Simulation summary

* tetragonal WSi2 (I4/mmm), (001) surface, 11.7 Å film: DFT-PBEsol average nearest-neighbor distance 2.561 Å, extent of the slab's atomic coordinates along the surface normal 10.29 Å, separation of the closest pair of atoms 2.533 Å
* 4H-ZnS (11-20) surface, t_film = 3.8 Å: DFT-PBE average nearest-neighbor distance 2.265 Å, extent of the slab's atomic coordinates along the surface normal 2.231 Å, separation of the closest pair of atoms 2.264 Å
* InTl2GaSe4 (110) surface (P2/m), t_film = 6.8 Å: DFT-PBEsol average nearest-neighbor distance 2.631 Å, extent of the slab's atomic coordinates along the surface normal 6.093 Å, separation of the closest pair of atoms 2.424 Å
* L10 PtFe (110) surface (P4/mmm), t_film = 9.5 Å: DFT-PBEsol average nearest-neighbor distance 2.613 Å, extent of the slab's atomic coordinates along the surface normal 7.523 Å, separation of the closest pair of atoms 2.603 Å
* η2-AlCu (100) surface, t_film = 6.0 Å: DFT-PBE average nearest-neighbor distance 2.434 Å, extent of the slab's atomic coordinates along the surface normal 4.705 Å, separation of the closest pair of atoms 2.396 Å
* HfAl (P-6m2), (11-20) surface, 10.7 Å film: DFT-PBE average nearest-neighbor distance 2.868 Å, extent of the slab's atomic coordinates along the surface normal 9.039 Å, separation of the closest pair of atoms 2.794 Å
* AgCuO2 (010) surface (C2/m), t_film = 5.7 Å: DFT-PBE average nearest-neighbor distance 1.830 Å, extent of the slab's atomic coordinates along the surface normal 3.718 Å, separation of the closest pair of atoms 1.754 Å
* Y2C, (11-20) thin film, ~7 Å thick, outermost Y replaced by Lu: DFT-PBE average nearest-neighbor distance 2.271 Å, thickness d from the bottommost to the topmost atom 5.214 Å, nearest-neighbour separation between a substitutional atom and the host film 2.259 Å
* ScInF6 (R-3), (10-10) surface, 4.9 Å film: DFT-PBEsol average nearest-neighbor distance 1.986 Å, separation of the closest pair of atoms 1.807 Å
* YZnAsO (100) surface (P4/nmm), t_film = 4.0 Å: DFT-PBE average nearest-neighbor distance 2.277 Å, extent of the slab's atomic coordinates along the surface normal 2.799 Å, separation of the closest pair of atoms 2.113 Å
* Ru2PSb (100) surface (Pmn2_1), t_film = 6.3 Å: DFT-PBE average nearest-neighbor distance 2.359 Å, extent of the slab's atomic coordinates along the surface normal 6.017 Å, separation of the closest pair of atoms 2.239 Å
* KIn4 (100) surface (I4/mmm), t_film = 4.9 Å: DFT-PBE average nearest-neighbor distance 3.135 Å, extent of the slab's atomic coordinates along the surface normal 2.525 Å, separation of the closest pair of atoms 2.912 Å
* ZrVC2 (10-10) surface (R-3m), t_film = 5.4 Å: DFT-PBEsol average nearest-neighbor distance 1.986 Å, extent of the slab's atomic coordinates along the surface normal 4.492 Å, separation of the closest pair of atoms 1.835 Å
* WGeSi (110) surface (P4/mmm), t_film = 6.9 Å: DFT-PBEsol average nearest-neighbor distance 2.545 Å, extent of the slab's atomic coordinates along the surface normal 4.880 Å, separation of the closest pair of atoms 2.477 Å
* Sc2InAl2N5 (100) surface (C2/m), t_film = 8.8 Å: DFT-PBEsol average nearest-neighbor distance 2.009 Å, extent of the slab's atomic coordinates along the surface normal 7.701 Å, separation of the closest pair of atoms 1.864 Å
* CsI, (001) thin film, ~12 Å thick, outermost Cs replaced by K: DFT-r2SCAN average nearest-neighbor distance 3.671 Å, thickness d from the bottommost to the topmost atom 7.552 Å, nearest-neighbour separation between a substitutional atom and the host film 3.565 Å
* Ga2Al3Sb5 (100) surface (C2), t_film = 19.4 Å: DFT-PBEsol average nearest-neighbor distance 2.660 Å, extent of the slab's atomic coordinates along the surface normal 18.24 Å, separation of the closest pair of atoms 2.616 Å
* LN-type ZnSnO3 (11-20) surface, t_film = 10.7 Å: DFT-PBE average nearest-neighbor distance 1.999 Å, extent of the slab's atomic coordinates along the surface normal 10.27 Å, separation of the closest pair of atoms 1.882 Å
* HfZrTi4N6 (C2/m), (100) surface, 9.2 Å film: DFT-PBEsol average nearest-neighbor distance 2.083 Å, extent of the slab's atomic coordinates along the surface normal 7.638 Å, separation of the closest pair of atoms 2.015 Å
* alpha-cristobalite SiO2 (001) surface (P4_32_12), t_film = 8.8 Å: DFT-PBEsol average nearest-neighbor distance 1.602 Å, extent of the slab's atomic coordinates along the surface normal 7.874 Å, separation of the closest pair of atoms 1.529 Å
* HfZrO4 (010) surface (Pc), t_film = 10.1 Å: DFT-PBEsol average nearest-neighbor distance 2.052 Å, extent of the slab's atomic coordinates along the surface normal 9.264 Å, separation of the closest pair of atoms 1.948 Å
* columbite TiO2 (100) surface, t_film = 4.5 Å: DFT-PBEsol average nearest-neighbor distance 1.785 Å, extent of the slab's atomic coordinates along the surface normal 4.327 Å, separation of the closest pair of atoms 1.773 Å
* Ge3H, sheet, with Br for the outermost H: DFT-PBEsol average nearest-neighbor distance 2.387 Å, thickness d from the bottommost to the topmost atom 11.96 Å, nearest-neighbour separation between a substitutional atom and the host film 2.319 Å
* GaAl3As3Bi (11-20) surface (R3m), t_film = 10.3 Å: DFT-r2SCAN average nearest-neighbor distance 2.479 Å, extent of the slab's atomic coordinates along the surface normal 9.618 Å, separation of the closest pair of atoms 2.415 Å